According to WC, InGaO<sub>3</sub> (space group R3c, rhombohedral) has a calculated band gap E<sub>g</sub> of 1.67 eV. When InGaO3 (β-Ga2O3 type, C2/m) is measured, the band gap is 3.3 eV (approximate).